1. La2IrNi4Sb3 (P-4m2), neutral Ni-on-Sb antisite (4-fold site), 30-atom cell: GAM density of states within about 0.4 eV of the Fermi level 0.924 states/eV per atom
2. Pd8AgGa2(110) surface (C2/m), 11.4 Å film: r²SCAN work function 4.57 eV
3. CsPb2F5 (I4/mmm), (100) surface, 9.4 Å film: SevenNet-l3i5 (machine-learned potential) (remark: doubtful: the cells may differ in a second way, such as a distortion that only some of them made, so their differences needn't come from the stated change) surface energy 0.12 J/m2
4. Sr6N2OF3 (C2/m), neutral N self-interstitial, 36-atom cell, from the pure elements: r2SCAN+D3(BJ)-ATM (remark: doubtful: it includes the strain energy of another functional's geometry) formation energy -3.64 eV
5. Ru5RhPt2 (P3m1), (11-20) surface, 5.4 Å film: PBEsol theoretical band gap 0.00 eV
6. MgCd2HgTe4 (Pm), Cu substituting for Mg, 1 in 4: PET-OMat-S (machine-learned potential) substitution energy 1.82 eV
7. CaLaAuZn (F-43m), Ag substituting for Au, 1 in 8: HISS density of states within about 0.4 eV of the Fermi level 0.561 states/eV per atom
8. KZnP(11-20) surface (P63/mmc), 8.1 Å film: rVV10 theoretical band gap 1.14 eV